First-principles data

At the LAK on r²SCAN geometries level, heavily Be-doped InAlP2 (P-4m2) with 3.12% substitution on the In sublattice (3.4×10²⁰ cm⁻³) (ordered alloy, periodic dopants in charge state q = 0, undoped lattice parameters from r2SCAN, w/o SOC) (remark: the same calculation in HSE06 missed its lab check) shows a computed Δ(E_C − E_V) on doping for the host-like band edges of 0.001 eV.

At the r2SCAN meta-GGA level, cubic BN (F-43m) with Se on 3.12% of the N sites (2.7×10²¹ cm⁻³) (periodic array of neutral dopants, at the undoped r2SCAN lattice, no spin-orbit coupling) (remark: the same calculation in HSE06 missed its lab check) shows a computed Δ(E_C − E_V) on doping for the host-like band edges of -0.377 eV.

According to TASK on r²SCAN geometries, GaAs (F-43m) with a substitutional calcium concentration of 1.4×10²¹ cm⁻³ (6.25% of the gallium sublattice) (without spin-orbit coupling, periodic arrangement of neutral dopant atoms, undoped bulk r2SCAN cell dimensions) (remark: the same calculation in HSE06 missed its lab check) has a computed Δ(E_C − E_V) on doping for the host-like band edges of 0.047 eV.

According to LAK on r²SCAN geometries, InAlP2 (P-4m2) with Mg on 12.5% of the Al sites (1.4×10²¹ cm⁻³) (ordered alloy, periodic array of neutral dopants, at the undoped r2SCAN lattice, no spin-orbit coupling) (remark: the same calculation in HSE06 missed its lab check) has a computed Δ(E_C − E_V) on doping for the host-like band edges of 0.016 eV.

At the LAK on r²SCAN geometries level, the F-43m InSb host with sulfur incorporated at 1.56% of the antimony lattice positions (2.3×10²⁰ cm⁻³) (periodic doping, neutral charge state, lattice vectors held at pristine r2SCAN+rVV10 values, SOC off) (remark: the same calculation in HSE06 missed its lab check) shows a computed Δ(E_C − E_V) on doping for the host-like band edges of -0.113 eV.

According to r2SCAN meta-GGA, InSb (F-43m) with Tl on 3.12% of the In sites (4.5×10²⁰ cm⁻³) (periodic array of neutral dopants, at the undoped r2SCAN+rVV10 lattice, no spin-orbit coupling) (remark: the same calculation in HSE06 missed its lab check) has a computed Δ(E_C − E_V) on doping for the host-like band edges of -0.056 eV.

According to LAK on r²SCAN geometries, InGaZnO4 (space group R3m) doped with 1.4×10²¹ cm⁻³ Ce on 11.1% of the Zn sites (Ga/Zn layer-ordered crystal, periodic neutral dopants, pristine r2SCAN cell, no SOC) (remark: the same calculation in HSE06 missed its lab check) has a computed Δ(E_C − E_V) on doping for the host-like band edges of 0.236 eV.

At the TASK on r²SCAN+rVV10 geometries level, 2H-MoTe2 (P63/mmc) with Se on 2.08% of the Te sites (5.4×10²⁰ cm⁻³) (bulk layered crystal, periodic array of neutral dopants, at the undoped r2SCAN+rVV10 lattice, no spin-orbit coupling) (remark: the same calculation in HSE06 missed its lab check) shows a computed Δ(E_C − E_V) on doping for the host-like band edges of 0.001 eV.